DFT results

We ran HLE17 on tetragonal Sc<sub>3</sub>AuAl<sub>2</sub> (space group #123) and found that its average DOS within approximately ±0.2 eV of the Fermi level is 0.913 states/eV per atom. When rhombohedral Pt<sub>3</sub>B<sub>2</sub> (space group #167) is calculated with DFT-PBEsol, the c<sub>33</sub> is 278.8 GPa, the c<sub>44</sub> is 138.5 GPa, the isotropic Poisson ratio (VRH) is 0.348, the longitudinal acoustic velocity (polycrystalline average) is 4.818 km s⁻¹, the v<sub>t</sub> (polycrystal) is 2.326 km s⁻¹ and the Debye temperature from elastic wave velocities is 339.2 K. When the (110) cubic ZrAu<sub>2</sub>Ga surface (space group #225) (film 9.3 angstroms in thickness) is calculated with DFT-HSE06 (remark: doubtful: it includes the strain energy of another functional's geometry), the specific surface energy is 1.18 J m⁻². When trigonal In<sub>2</sub>Ga<sub>4</sub>PAs<sub>5</sub> (space group #156) is calculated with MACE-MPA-0 (machine-learned potential), the VRH shear modulus G is 27.46 GPa, the Young's modulus E in the Hill approximation is 71.28 GPa, the c<sub>11</sub> is 95.97 GPa, the c<sub>12</sub> is 45.81 GPa, the c<sub>13</sub> is 29.86 GPa and the c<sub>33</sub> is 126.0 GPa. We ran DFT-HSE06 on the (100) orthorhombic Ni<sub>5</sub>Ge surface (space group #65) (film 5.3 angstroms in thickness) (remark: doubtful: the cells may be in different spin or electronic states, so their differences needn't come from the stated change) and found that its net spin moment is 0.61 μ_B/atom. We ran DFT (LDA) on the (11-20) rhombohedral ordered Ga<sub>0.5</sub>Al<sub>0.5</sub>P surface (space group #166) (film 9.6 angstroms in thickness) and found that its valence band maximum below the vacuum level is 5.33 eV. We ran r2SCAN+rVV10 on the (010) surface of alpha-RuP4 (space group P21/c) (4.7 Å film) and found that its valence band maximum below the vacuum level is 5.46 eV. When substitutional Sb on the Te site (SbTe) in monoclinic ordered PtSe<sub>1.5</sub>Te<sub>0.5</sub> (space group #6) (substitution level 1/4) is calculated with DFT-r2SCAN, the average DOS within approximately ±0.4 eV of the Fermi level is 0.233 states/eV per atom. We ran DFT-r2SCAN on Ti substituting for Al in Ca4Al6O13 (space group I-43m) (1 in 12) and found that its ΔE<sub>sub</sub> is 1.70 eV. We ran DFT-HSE06 on substitutional Pb on the Bi site (PbBi) in tetragonal Ca<sub>2</sub>BiAs (space group #123) (substitution level 1/8) and found that its ΔE<sub>sub</sub> is 0.39 eV. We ran vdW-DF3-opt1 on the (10-10) trigonal La<sub>3</sub>In<sub>2</sub>Ge surface (space group #164) (film 9.3 angstroms in thickness) and found that its work function is 3.27 eV. When Bi substituting for Sb in HfTiSb (space group P4/nmm) (1 in 8) is calculated with DFT-PBEsol, the average DOS within approximately ±0.4 eV of the Fermi level is 0.651 states/eV per atom.